Task: estimate the r2SCAN+rVV10 result for the etch step *WOCl2 + *Cl → WOCl3(g) (the W is an adatom, and takes Cl from the terrace) on W(110) with 0.9×10¹⁴ cm⁻² Cl adsorbed on the terrace (in-plane supercell area: 1.13 nm2) (remark: not checked against measurements).
Answer: energy change of the surface reaction up to the adsorbed products, without desorption 0.98 eV and energy of reaction forming the adsorbed product, lowest-energy structure found 0.77 eV

Task: estimate the r2SCAN on HSE06 geometries result for a carbon-for-oxygen substitution in HfO2 (Pca21, no. 29) (charge +1, spin 1/2, on the O site with 4 Hf at a mean 2.18 Å, about C1 symmetry, nucleus: O with 4 Hf at 2.14 to 2.22 Å, 2.78 Å from the atom with the most spin) (remark: the electron may be partly the host's own; in a test radical the isotropic part was over 25% off the all-electron value).
Answer: isotropic ¹⁷O HFCC -9.10 MHz and ¹⁷O anisotropic hfi parameter (A∥ − a)/2 -3.07 MHz

Q: What does scalar-relativistic r2SCAN give for a pair of neutral Y and I atoms in vacuum (lowest of the calculated electronic states)?
A: The energy difference ΔE between the second-lowest and lowest electronic configurations found at a separation of 2.2 Å is 0.24 eV and the energy difference ΔE between the second-lowest and lowest electronic configurations found at a separation of 2.4 Å is 0.14 eV.

Q: What does DFT (r2SCAN) give for CaPb (P4/mmm, no. 123) (crystal structure from r2SCAN) (remark: the lattice has imaginary phonons at 295 K in one or more functionals)?
A: The average carrier speed at the Fermi level is 12.3 ×10⁵ m/s.

Task: estimate the RPBE//rev-vdW-DF2 result for the reaction MoOI* → MoO* + I* on Si-terminated Mo3Si(110) (remark: this method puts whole depositions too far uphill).
Answer: reaction energy at infinite separation of the adsorbed species 0.41 eV

Task: estimate the DFT (r2SCAN) result for polar orthorhombic (Pca21) Hf0.5Zr0.5O2 with Ti on 12.5% of the cation sites ((111) film at 0% biaxial strain, one quasi-random Hf14Zr14Ti4O64 cell, single domain, axis 1 the long one and 3 along the polarization as counted from fluorite) (remark: not checked against measurements).
Answer: elastic constant C11 241 GPa, elastic constant C22 370 GPa, elastic constant C33 367 GPa, elastic constant C23 107 GPa, elastic constant C13 48 GPa and elastic constant C12 82 GPa

Task: estimate the DFT (r2SCAN) result for the intrinsic stacking fault on (111) in AlSb (F-43m, no. 216) (2% biaxial compressive strain in the plane).
Answer: dilatation normal to the fault plane 0.019 Å and change in electron potential energy across the fault in the direction of the cation face -0.001 eV

Q: What does LAK on r2SCAN geometries give for an In atom (neighbours O at 2.07, 2.15, 2.16, 2.24 and 2.38 Å; nearest metal Zn at 3.00 Å; 4.3 Å from the defect) at an O vacancy (charge +1; the missing O was bonded to 3 In and 1 Zn; nearest metals In at 2.1 Å, Zn at 2.2 Å, In at 2.6 Å, In at 3.1 Å and In at 3.3 Å) in amorphous InGaZnO4 (cooled at 3 K/ps) (remark: a learned potential made the glass; it may ionize in a larger cell; this form is never the stable one in HSE06)?
A: The spin-up minus spin-down s-electron count in the atomic PAW sphere is 0.008 electrons, the p contribution to the atom's net spin in its projector augmented-wave (PAW) sphere is 0.000 electrons and the local d spin magnetization in the PAW sphere is 0.001 electrons.

Task: estimate the LAK on r2SCAN geometries result for a Ga atom (bonded to 4 O; 3.94 Å from the defect) at an O vacancy holding one H (charge +1; as H on metal; the missing O was bonded to 2 In and 2 Zn; nearest metals In at 2.0 Å, Zn at 2.2 Å, In at 2.3 Å, Zn at 2.6 Å and In at 3.4 Å) in amorphous mixed oxide of indium, gallium and zinc in the atomic proportions 4:2:3 (remark: such values missed their lab check; a learned potential made the glass).
Answer: ⁷¹Ga NMR quadrupolar coupling parameter C_Q -18.8 MHz

Q: What does PBE0-D3(BJ) on r2SCAN+rVV10 geometries give for the reaction Na-O + H2O → Na-OH + H-O of one molecule with one Na-O bond in a-Na2Si2O5 (one representative site: d(Na–O) = 2.23 Å, attacked Na neighbors 5 O, leaving O neighbors 1 Si + 3 Na, ∠Na–O–X = 97°, 97°, 134° from this bond) (remark: not checked against measurements; a learned potential made the glass; other bonds change too; the search is unsure in glasses with a metal)?
A: The insertion energy of the intact molecule from the gas phase to a site beside the bond in the empty glass is -0.99 eV.

Q: What does CCSD(T)//ωB97X-D3(BJ) give for the gas-phase ion-pair formation e⁻ + EtNH2 → NH2CH2CH2⁺ (rearranged) + H⁻ + e⁻ (parent molecule: ethylamine) (remark: not checked against measurements)?
A: The thermochemical threshold Eth(0 K) is 8.84 eV.

Q: What does RPBE give for a single Ni adatom at a B-type step on Ni(111) (remark: the same calculation in r2SCAN+rVV10 missed its lab check on metal adatoms)?
A: The adatom binding energy at the foot of the step, relative to the free atom (negative if bound) is -3.718 eV.

Task: estimate the r2SCAN+rVV10 result for a top In atom (originally bonded to 3 O and 3 F) carrying 1 Br (the surface has 1 F fewer) on fluorinated (111) facet of bixbyite In2O3 carrying 3.4 F per square nanometre (in-plane supercell area: 1.78 nm2).
Answer: Bader atomic charge of In 1.94 e, outward atomic displacement of In 0.02 Å, length of the shortest bond between In and a surface atom 2.09 Å and no. of In-surface bonds left 5

Task: estimate the r2SCAN+rVV10//rev-vdW-DF2 result for the reaction AlCpI* → Al(Cp)* + I* on Al/Ir-terminated IrAl(110) (remark: this method puts whole depositions too far uphill).
Answer: reaction energy at infinite separation of the adsorbed species 0.02 eV

Q: What does DFT (r2SCAN) give for a rhodium-for-gallium substitution in wurtzite GaN?
A: The Q_Bader(Rh), q = +2 is 1.21 e, the Q_Bader(Rh), q = +1 is 1.07 e, the Q_Bader(Rh), q = 0 is 0.91 e and the Q_Bader(Rh), q = -1 is 0.72 e.

Task: estimate the optB88-vdW//rev-vdW-DF2 result for the reaction Ru(cymene)(tmm)* → Ru(CH2C(CH)CH2)(cymene)* + H* on Ru(0001) precovered with 5.0 H per nm² (1.59 nm² cell, cymene: p-cymene, tmm: trimethylenemethane) (remark: the same calculation in rev-vdW-DF2 missed its lab check on clean surfaces' barriers; the search may have missed a lower arrangement of the layer; any barrier to entering the layer is left out).
Answer: Ea,app (from the gas-phase reactant) -1.00 eV

Q: What does DFT (PBEsol) give for a vacant Ca site on the Ca-terminated (001) facet of Al4Ca in the I4/mmm structure (unreconstructed surface, lowest-energy termination) (remark: not checked against measurements; this ideal face wouldn't be stable in equilibrium)?
A: The effective formation energy with chemical potentials set by the stoichiometric bulk crystal at 300 °C is -0.14 eV.

Q: What does ωB97M-V/SMD//B3LYP-D4 with no outer waters give for aqueous [NbO(C5H7O2)(OH)2(H2O)] (distorted octahedral, singlet, ligand bound by 2 carbonyl O; ligand, in any protonation state: acetylacetonate)?
A: The Wiberg bond order from Nb to the ligand's carbonyl O is 0.45, the Nb–oxo Wiberg bond index is 1.84, the lowest Nb–OH WBI is 0.81, the WBI_max(Nb–OH) is 0.83 and the WBI(Nb–OH₂) is 0.16.

Task: estimate the r2SCAN with HSE06 band edges result for an antimony-for-niobium substitution in ferroelectric LiNbO3 (growth conditions chosen to minimise the dopant's formation energy, chemical potentials of -0.16 eV (Sb) and -4.88 eV (Nb) referenced to the elements) (remark: not checked against measurements).
Answer: defect formation energy at the valence band maximum (q = 0) 0.21 eV and formation energy with the Fermi level at midgap 0.21 eV

Task: estimate the r2SCAN + a Boltzmann size-effect model result for Mg2Cu (Fddd, no. 70) (upper face (101), I parallel to the (101) plane and ⊥ [010], single grain, diffuse surfaces (p = 0), lattice axes ordered a < b < c) (remark: not checked against measurements; its bulk resistivity comes from a calculation that missed its lab check).
Answer: ρ(295 K) of a square wire, w = h = 5 nm 45.3 uOhm cm, ρ(295 K) of a square wire, w = h = 10 nm 26.3 uOhm cm and ρ(295 K) of a square wire, w = h = 20 nm 16.5 uOhm cm

Q: What does HSE06 on r2SCAN geometries give for a Zn atom (bonded to 4 O; to 5 O without the defect; 2.25 Å from the defect) at an O vacancy (charge 0; the missing O was bonded to 1 In, 1 Ga and 2 Zn; nearest metals In at 1.5 Å, Zn at 2.2 Å, Zn at 2.3 Å, Ga at 2.7 Å and Zn at 3.5 Å) in amorphous mixed oxide of indium, gallium and zinc in the atomic proportions 1:1:2 (remark: such values missed their lab check; a learned potential made the glass)?
A: The C_Q(⁶⁷Zn) is -22.7 MHz.

Q: What does rev-vdW-DF2 give for MoCl5 adsorbed on Mo(111) (remark: some starts fell apart, so it may be short-lived)?
A: The ΔE_ZPE,ads is 0.02 eV, the q_ads (Bader) is -1.73 e, the adsorption-induced work function shift Δφ for a surface area of 1.2 nm² per adsorbate is 0.92 eV and the highest unscaled harmonic adsorbate frequency ω_max is 304 cm⁻¹.

Task: estimate the ωB97M-V/SMD//B3LYP-D4 result for the second intermediate in the aqueous cleavage of the Si-N bond of Si(NH2)3-N(SiH3)2 (a cluster model of silicon nitride) by water (helped by H2PO4⁻) (3 further explicit waters, etchant at 1 mol/L, associative path; at this point: adduct).
Answer: Wiberg bond index (WBI) for the Si-N bond to the departing group 0.65, net atomic charge of the silicon centre from intrinsic atomic orbitals 1.71 e, leaving-nitrogen IAO charge -1.33 e and Wiberg bond index of the newly formed Si–O bond 0.58

Q: What does optB88-vdW//rev-vdW-DF2 give for *MoO(NH)Cl2 + *H → *MoO(NH)Cl + *HCl over Mo/N-terminated β-phase Mo2N(001) (remark: this method puts whole depositions too far uphill)?
A: The reaction energy at infinite separation of the adsorbed species is 2.26 eV.